First-principles data

a vacancy on the O sublattice at the 180° ferroelectric domain wall on (010) in polar orthorhombic (Pca2₁) HfO2 (tetragonal mode preserved across the wall, polar layers in registry, charge state +2, defect at (0.25, 0.25, 0.25) in the nonpolar parent cell, 4-fold coordinated O site, one defect per 53 Å² of wall) was studied in r2SCAN on r2SCAN+rVV10 geometries (remark: not checked against measurements; the wall slides freely from some places; uncorrected for its images' field, which can attract the wall), where its E_bind (defect–wall, positive when attractive) equals 0.738 eV.
molybdenum (110) surface, bare before adsorption, with 21.5 × 10¹⁴ F atoms/cm² adsorbed (cell area 0.84 nm²) was studied in r2SCAN+rVV10 (remark: a rebuilt layer, which a real surface needn't reach), where its initial mean Bader charge of surface Mo later bonded to 3 added F equals -0.07 e, its q_Mo from Bader analysis, averaged over surface Mo with 3 bonded added F, after modification equals 0.73 e, its initial mean bond distance to back-bonded Mo neighbors, intact bonds, for surface Mo that takes up 3 added F equals 2.694 angstrom and its post-modification average Mo–Mo back-bond distance (unbroken bonds) at surface Mo sites with 3 added F equals 2.721 angstrom.
Random substitution of osmium by aluminum in intermetallic OsAl in No. 221 (6.1 defects per 100 lattice sites, i.e. 12% of the Os sublattice) was studied in DFT-PBEsol, where its d_min(Os–Os) equals 2.86 angstrom, its shortest Os–Al distance equals 2.45 angstrom and its d_min(Al–Al) equals 2.56 angstrom.
An O atom (bonded to 1 In and 2 Ga; 2.76 Å from the defect) at interstitial H (charge -1; as H on metal; nearest metals Zn at 1.7 Å, Ga at 1.9 Å, In at 3.0 Å, In at 3.3 Å and Zn at 3.4 Å) in InGaZnO4 (amorphous) was studied in LAK on r2SCAN geometries (remark: such values missed their lab check; a learned potential made the glass; usually not the lowest form at this charge), where its ¹⁷O C_Q equals 5.49 MHz.
the reaction AlClF* → AlF* + Cl* on Al/Ni-terminated NiAl(110) was studied in RPBE//rev-vdW-DF2 (remark: the saddle has no imaginary mode on a rigid slab), where its barrier height from the adsorbed reactant to the transition state equals 0.72 eV.
Within harmonic transition-state theory on rev-vdW-DF2, CHNH* → CNH* + H* on Al/Rh-terminated RhAl(110) (remark: this method missed its lab check on barriers) is found to have a log10 of the forward rate coefficient in s⁻¹ at 200 °C of 2.2, a log10 of the forward rate coefficient in s⁻¹ at 300 °C of 4.3, a log10 of the forward rate coefficient in s⁻¹ at 400 °C of 5.7 and a base-10 logarithm of the per-site reverse rate constant in s⁻¹ at 300 °C and unit coverages of 1.3.
an SnS-type monolayer of SnS (relaxed from a polar start) was studied in DFT-PBEsol (remark: not checked against measurements), where its vacuum-aligned VBM (upper-side vacuum) equals -4.451 eV and its EC − E_vac,top equals -3.208 eV.
Within DFT-r2SCAN, H in an interstitial position (H_i) in diamond-cubic germanium (trigonal C_3v center with net charge -1, cell parameters taken from experiment) (remark: the cell may be too small) is found to have a length of the H–Ge bond at the defect center in a supercell of 64 lattice sites with single-k-point sampling of 1.641 angstrom and a net μ_spin of 0 Bohr magnetons.
Within r2SCAN on r2SCAN+rVV10 geometries, intact adsorbed PH3 on a-Al2O3 (7.2 F/nm²) (surface coverage 0.90 nm⁻²) (remark: one small patch, and a learned potential made the glass; the surface is metastable, as it has a lower form) is found to have an adsorbate-induced vacuum level shift relative to the adsorbate-free surface of -0.94 eV.
A Zn substitutional on Ga (ZnGa) in hexagonal gallium nitride (-1 charge state, 1 × 10²⁰ defects per cm³, excluding scattering by free carriers, isotropic average) was studied in HSE06 (partly with r2SCAN force constants) + T-matrix and Boltzmann transport (remark: the same calculation in r2SCAN missed its lab check on dopants that give free carriers), where its LTC at 300 K with the defect modelled solely by its mass difference ΔM equals 237 W/mK.
Within ωB97M-V/SMD//B3LYP-D4, the second intermediate in the aqueous cleavage of the Si-O bond of Si(OH)F2-OSiH3 (a cluster model of SiO2) by F⁻ (2 further explicit waters, etchant at 1 mol/L, associative path; at this point: adduct) is found to have a Si-O WBO (bond to leaving group) of 0.60, a partial charge on the central Si from IAO population analysis of 1.94 e and an IAO charge on the leaving O of -1.04 e.
MeSO3H adsorbed on bare α-MoO3(010) (not dissociated, surface concentration 0.77E14 cm-2) was studied in HSE06-D3//r2SCAN+rVV10 (remark: not checked against measurements), where its adsorption energy, negative when adsorption is favourable equals -0.56 eV.
Within ωB97M-V//ωB97X-D3(BJ), dissociative ionization of gaseous SbF3 into SbF2 + F⁺ + 2 e⁻ by electron impact (remark: not checked against measurements) is found to have a thermochemical reaction threshold ΔE(0 K) of 22.36 eV.
Within B2GP-PLYP-D3(BJ)//ωB97X-D3(BJ), the electron-induced dipolar dissociation of gaseous AlCl3(PH3) into Cl⁻ and AlCl2(PH3)⁺ (remark: not checked against measurements) is found to have a thermochemical reaction threshold ΔE(0 K) of 7.88 eV.
Within transition-state theory on rev-vdW-DF2//r2SCAN+rVV10, the reaction GeH4 → GeH3* + H* (with the H going to the surface's O, opening one of the surface's Si-O bonds) on methylated amorphous SiO2 (a model of SiOCH), with 2.8 Si-CH3 and 1.4 OH per nm² (1.45 nm² cell, gas at 10 Pa) (remark: this method missed its lab check on sticking probabilities; a lower path may exist; one patch of a glass that a learned potential made; the slab may have a lower form; with estimated vibrations) is found to have a log10 of the forward rate constant from the adsorbed state (s⁻¹) at 250 °C of -14.3.
the reaction Ru(cyclo[CH2CHCHCHCHCH])* → Ru* + cyclo[CH2CHCHCHCHCH]* on Ru(0001) precovered with 9.8 O per nm² (1.02 nm² cell) was studied in RPBE//rev-vdW-DF2 (remark: the barrier may be too high, as the path starts above the reactants' lowest state; the layer rearranges into a higher form than its reference, and a lower one may exist; DFT didn't follow the whole path), where its barrier height from the adsorbed reactant to the transition state equals 3.67 eV.